DFT results

* monoclinic HfO2 [P21/c], sulfur–titanium defect pair (S_{O}–Ti_{Hf}), charge -1, spin 1/2, on the O site with 3 Hf at a mean 2.08 Å, about C1 symmetry, nucleus: Hf with 6 O at 2.04 to 2.29 Å and 1 S at 2.49 Å, 3.95 Å from the atom with the most spin: DD-PBE0 on HSE06 geometries local spin population from Voronoi analysis 0.008 electrons